Calculated properties

Compound  Symmetry  System  Functional  Remark  ΔV/V (per-atom volumes) [%]
Mg2Mo3O8  P63mc  In substituting for Mo, 1 in 6  r²SCAN  doubtful: the reference from which the result counts may be unsound  1.817
ScAg2CoF7  Imma  Ca substituting for Sc, 1 in 4  r²SCAN  not the ground state; doubtful: the cells may be in different spin or electronic states, so their differences needn't come from the stated change  0.829
CuGa2LiSe4  I-42m  Te dopant on a Se site (Te(Se)), 12.5% Te substitution  HSE06  doubtful  3.041
CdCl6Rb2Sn  R-3  Ca dopant on a Rb site (Ca(Rb)), 1/8 substitution  r²SCAN  -  0.366